Simulation summary

Crystal & Symmetry & Case & Method & Remark & Result \\
\hline
rhombohedral titanium niobium nitride Ti₄NbN₅ & R3̄m, #166 & - & DFT (r2SCAN) & - & mean atomic volume 9.7 A^3/atom \\
tetragonal barium metatitanate & P4mm, #99 & -1.5% biaxial strain in the (100) plane & rigid-ion Morse (force field) & doubtful & total energy per atom referenced to zero strain 3.941 meV/atom; average in-plane stress (tensile positive) -3.367 GPa \\
tetragonal hafnium(IV) silicate & P4̄2₁m, #113 & at 10 GPa & GLLB-SC & - & conduction-band effective mass 2.21 m_0 \\
trigonal C₂SiTi & P3m1, #156 & - & PET-MAD-S 1.6 (machine-learned potential) & without LO-TO splitting & top zone-centre optical mode 870 cm-1 \\